compound & case & method & strain-induced change in total energy [meV atom⁻¹] & uniaxial stress (tension positive) [GPa] \\
\hline
zincblende zinc selenide & -2% uniaxial strain along [111] & GGA-PBE & 2.492 & -1.618 \\